DFT results

According to optPBE-vdW, the point defect Si_Al in Al3NiTa2 (R-3m, no. 166) (on 1 of 12 sublattice sites) has a mean density of states in a window of roughly ±0.4 eV centred on EF of 0.503 states/eV per atom.

According to MS0, CuLa4O7 (C2/m, no. 12) has a mean density of states in a window of roughly ±0.4 eV centred on EF of 0.060 states/eV per atom.

According to PET-OMat-S (machine-learned potential), a neutral Al vacancy in Ru3NiAl4 (I4/mmm) (32-atom cell, from the pure elements) has a formation enthalpy of 3.93 eV.

At the QSGW level, BiHgZn2I3 (Pm, no. 6) shows a theoretical Eg of 1.67 eV.

According to LC-ωPBE, Al2InSc2N5 (Imm2, no. 44) has a theoretical widest gap in the density of states around EF of 7.586 eV and a theoretical energy separation between the highest filled and lowest empty states of 7.586 eV.

At the DFT (r2SCAN) level, the (10-10) face of GaAg2PdY4 (R-3m, no. 166) (film 4.3 angstroms in thickness) shows a surface energy per unit area of 1.20 J/m2.

At the DFT-PBEsol level, Ag substituting for Rh in YRhBi2 (C2/m) (1 in 8) shows a mean density of states in a window of roughly ±0.4 eV centred on EF of 0.648 states/eV per atom.

At the DFT (r2SCAN) level, Ga13AlIn2Sb16 (Amm2, no. 38) shows a theoretical widest gap in the density of states around EF of 0.388 eV and a theoretical energy separation between the highest filled and lowest empty states of 0.388 eV.

According to MS-B86bl, B2Al3N5 (Imm2, no. 44) has a volume per atom of 8.6 Å3/atom.

At the r2SCAN+rVV10 level, BaTi2AlO6 (Cm) shows a max. atomic spin moment ms of 0.640 Bohr magnetons.

According to DFT-PBEsol, RuTi4 (R-3m, no. 166) has a mean density of states in a window of roughly ±0.2 eV centred on EF of 1.038 states/eV per atom.

According to r2SCAN+SOC, the point defect Sn_Ga in Ga4InRhY (P4/mmm, no. 123) (on 1 of 16 sublattice sites) (remark: doubtful: it includes the strain energy of another functional's geometry) has a ΔE_sub of 0.53 eV.

According to optB88-vdW, the (110) face of Mn2NbHf (Fm-3m, no. 225) (film 8.7 angstroms in thickness) has a mean density of states in a window of roughly ±0.2 eV centred on EF of 1.008 states/eV per atom, a spin polarisation near the Fermi level of -38.81 % and a max. atomic spin moment ms of 1.861 Bohr magnetons.

At the OFR2 level, Sn2CdPbS4 (Pm, no. 6) shows a theoretical Eg of 0.17 eV.

According to r2SCAN+D3(BJ)-ATM, KPtO6I (P312) (remark: doubtful) has a directionally averaged hole effective mass (harmonic mean) of 7.733 m0.

According to MS-B86bl, the point defect V_N^0 (next to 2 Hf and 4 Ti) in Ti3HfN4 (I4/mmm, no. 139) (supercell size: 32 atoms) has a mean density of states in a window of roughly ±0.4 eV centred on EF of 0.416 states/eV per atom.

At the hybrid DFT (HSE06) level, the (11-20) surface of Rb2LiRhBr6 (P-3m1) (7.3 Å film) shows a surface energy per unit area of 0.12 J/m2.

At the HSEsol level, the point defect O_i^0 in Pt9MnSc2 (P4/mmm, no. 123) (supercell size: 24 atoms) shows a net spin magnetisation per cell of 11.19 Bohr magnetons and a max. atomic spin moment ms of 4.287 Bohr magnetons.

According to DFT (r2SCAN), the point defect Te_S (next to 1 Ag, 2 Cr and 1 Ti) in TiCrAgS4 (I2_12_12_1, no. 24) (on 1 of 16 sublattice sites) has a net spin magnetisation per cell of 12 Bohr magnetons and a max. atomic spin moment ms of 2.918 Bohr magnetons.

According to DFT (LDA), Al2In5N2P5 (Imm2, no. 44) has a theoretical energy separation between the highest filled and lowest empty states of 0.020 eV.

At the DFT (r2SCAN) level, In substituting for Ge in MgLa2GeO6 (R-3) (1 in 4) shows a theoretical widest gap in the density of states around EF of 4.813 eV and a theoretical energy separation between the highest filled and lowest empty states of 0.000 eV.

According to MACE-MPA-0 (machine-learned potential), Pd4Ca3SrP4 (Pmm2, no. 25) has a Debye temperature derived from elastic moduli of 311.6 K.

According to DFT-PBEsol, PdPtFe2 (P4/mmm, no. 123) has a C13 of 160.1 GPa, a C33 of 319.3 GPa, a C44 of 125.0 GPa, a max. atomic spin moment ms of 2.939 Bohr magnetons, a Hill-averaged Poisson ratio of 0.294 and a polycrystalline longitudinal sound velocity of 5.230 km s⁻¹.

At the HSE12s level, Ca6Mg3Cu10Au2Ga9 (P2) (far pair) (remark: doubtful: it includes the strain energy of another functional's geometry) shows an energy of the pair relative to the two isolated defects of -0.450 eV.

At the hybrid DFT (HSE06) level, NiNb2 (I4/mcm, no. 140) shows a mean density of states in a window of roughly ±0.2 eV centred on EF of 0.867 states/eV per atom.

According to r2SCAN+rVV10, the (11-20) face of GaIn3ScN5 (R3m, no. 160) (film 5.2 angstroms in thickness) has a theoretical direct band gap of 0.853 eV.

According to DFT (LDA), AgRuF6 (P-31c, no. 163) has a max. atomic spin moment ms of 1.869 Bohr magnetons.

At the DFT (r2SCAN) level, Ag2YMg (P4/mmm, no. 123) shows a unit-cell parameter a of 3.476 Å, a lattice constant c of 6.986 Å, a density of 6.471 g cm⁻³, a mean nearest-neighbour (NN) spacing of 2.968 Å and an Ag–neighbour distance averaged over the 14 closest atoms of 3.217 Å.

According to EV93, the (110) face of ZnAgYLa (P4mm, no. 99) (film 10.2 angstroms in thickness) has a theoretical Eg of 0.00 eV.

According to DFT-PBEsol, the point defect V_Sn^0 (site 7 of 7) in Sn7Si5 (Pm, no. 6) (supercell of 24 atoms, under silicon-rich conditions) (remark: doubtful) has a formation enthalpy of 2.62 eV.

At the mBEEF level, the point defect Cd_Au (14-fold site) in In2Au4ScLa (R-3m, no. 166) (on 1 of 16 sublattice sites) (remark: doubtful: it includes the strain energy of another functional's geometry) shows a ΔE_sub of 0.70 eV.

According to DFT (r2SCAN), the point defect In_Se^0 (3-fold site) in InIr4Se8 (I-4m2, no. 119) (supercell size: 26 atoms) has a mean density of states in a window of roughly ±0.4 eV centred on EF of 0.205 states/eV per atom.